First-principles data

Formula & Space group & Case & Functional & Density of states within about 0.2 eV of the Fermi energy [states/eV per atom] \\
\hline
CaZnGa$_3$ & I4mm, #107 & (100) face, 6.2 Å film & HSE06 & 0.337 \\
La$_2$PdAl$_6$ & - & thin (10$\bar{1}$0)-oriented layer, about 10 Å thick (on the ordered crystal's own axes) & r2SCAN & 0.443 \\